Computed values

Compound & Space group & Functional & Result \\
\hline
orthorhombic Sr₂RhCu₃ & Fmmm, no. 69 & r2SCAN & Rh 4d orbital occupancy per atom 8.9; normalized first moment of the occupied Rh 4d projected density of states about E_F -1.79 eV; Cu 3d orbital occupancy per atom 9.8; normalized first moment of the occupied Cu 3d projected density of states about E_F -2.95 eV \\
hexagonal HoPdIn & P6̄2m, no. 189 & r2SCAN & Ho 5d orbital occupancy per atom 2.0; normalized first moment of the occupied Ho 5d projected density of states about E_F -2.33 eV; Pd 4d orbital occupancy per atom 9.3; normalized first moment of the occupied Pd 4d projected density of states about E_F -3.38 eV; In 5s orbital occupancy per atom 1.1; normalized first moment of the occupied In 5s projected density of states about E_F -5.86 eV \\
La3CoSn3 & C2/m & r2SCAN & Sn 5s orbital occupancy per atom 1.4; normalized first moment of the occupied Sn 5s projected density of states about E_F -7.40 eV; Sn 5p orbital occupancy per atom 2.9; normalized first moment of the occupied Sn 5p projected density of states about E_F -2.14 eV \\
tetragonal Y₂CuGa₁₂ & P4/nbm, no. 125 & r2SCAN & Y 4d orbital occupancy per atom 2.1; normalized first moment of the occupied Y 4d projected density of states about E_F -2.79 eV; Cu 3d orbital occupancy per atom 9.7; normalized first moment of the occupied Cu 3d projected density of states about E_F -4.23 eV; Ga 4s orbital occupancy per atom 1.0; normalized first moment of the occupied Ga 4s projected density of states about E_F -6.82 eV \\
Rh4AsP & R-3m & r2SCAN & P 3p orbital occupancy per atom 3.3; normalized first moment of the occupied P 3p projected density of states about E_F -5.65 eV \\
tetragonal NiPdGa & P4/nmm, no. 129 & r2SCAN & Ga 4p orbital occupancy per atom 2.3; normalized first moment of the occupied Ga 4p projected density of states about E_F -3.61 eV \\
tetragonal Rb₅LiO₂Se & P4/mmm, no. 123 & r2SCAN+rVV10 & Rb 4p orbital occupancy per atom 6.0; band center ε_4p − E_VBM of occupied Rb states -11.09 eV; O 2p orbital occupancy per atom 5.4; band center ε_2p − E_VBM of occupied O states -0.60 eV; Se 4p orbital occupancy per atom 5.4; band center ε_4p − E_VBM of occupied Se states -1.05 eV \\
orthorhombic Ti₂NbIr₅ & Pbam, no. 55 & r2SCAN & Ti 3d orbital occupancy per atom 2.8; normalized first moment of the occupied Ti 3d projected density of states about E_F -2.79 eV; Nb 4d orbital occupancy per atom 4.1; normalized first moment of the occupied Nb 4d projected density of states about E_F -3.38 eV; Ir 5d orbital occupancy per atom 7.9; normalized first moment of the occupied Ir 5d projected density of states about E_F -3.44 eV \\